Computed values

GdZr₂B₆ (space group P6₃/mmc, no. 194) by r²SCAN -> largest atom-resolved magnetic moment 6.95 μ_B, spontaneous magnetization 0.83 T, abs(P(E_F)) 1 %, ferromagnetic stabilization energy relative to the lowest competing magnetic order 1 meV per magnetic atom
TbMnC₂ (space group Amm2, no. 38) by r²SCAN (remark: 4f moments left out) -> largest atom-resolved magnetic moment 2.52 μ_B, spontaneous magnetization 0.56 T, abs(P(E_F)) 20 %, ferromagnetic stabilization energy relative to the lowest competing magnetic order 24 meV per magnetic atom
Li₅V₂Mo₃O₁₀ (space group P-1, no. 2) by r2SCAN+U+rVV10 -> largest atom-resolved magnetic moment 1.67 μ_B, spontaneous magnetization 0.00 T, ferromagnetic stabilization energy relative to the lowest competing magnetic order -187 meV per magnetic atom
CuBO₃ (space group R-3c, no. 167) by r²SCAN -> largest atom-resolved magnetic moment 0.97 μ_B, spontaneous magnetization 0.00 T, ferromagnetic stabilization energy relative to the lowest competing magnetic order -168 meV per magnetic atom
MnGaN₂ (space group Pna2₁, no. 33) by r²SCAN -> largest atom-resolved magnetic moment 3.13 μ_B, spontaneous magnetization 0.00 T, ferromagnetic stabilization energy relative to the lowest competing magnetic order -27 meV per magnetic atom
UW2B6 (space group R-3m) by r²SCAN (remark: the magnetic order is undecided) -> largest atom-resolved magnetic moment 0.92 μ_B, spontaneous magnetization 0.14 T, abs(P(E_F)) 16 %, ferromagnetic stabilization energy relative to the lowest competing magnetic order 3 meV per magnetic atom
NaCuCr2Se4 (space group R3m) by r2SCAN+rVV10 (remark: the magnetic order is undecided) -> largest atom-resolved magnetic moment 2.96 μ_B, spontaneous magnetization 0.00 T, ferromagnetic stabilization energy relative to the lowest competing magnetic order -1 meV per magnetic atom
U3Cu3P4 (space group I-43d) by GGA-PBE -> largest atom-resolved magnetic moment 1.91 μ_B, spontaneous magnetization 0.00 T, abs(P(E_F)) 0.0 %, ferromagnetic stabilization energy relative to the lowest competing magnetic order -21 meV per magnetic atom